Simulation summary

crystal  space group  theory  volume per atom [Å³/atom]
Ca3MgSe4  Cmmm, No. 65  r²SCAN+rVV10  24.4